DFT results

## clean Ru(0001), surface Ru atom (bonded to H and 9 Ru; level with the adsorbate-free surface's top heavy atom; one of 3 alike) beside reacted W(NtBu)2(NMe2)2 (split into C10H24N3W (on Ru) and C2H6N (on Ru)), at a coverage of 0.63/nm²
r²SCAN+rVV10 results
remark: other products may be lower
length of the Ru–H bond: 2.03 angstrom
length of the shortest ruthenium–ruthenium bond: 2.55 angstrom
max. Ru-Ru bond distance: 2.75 angstrom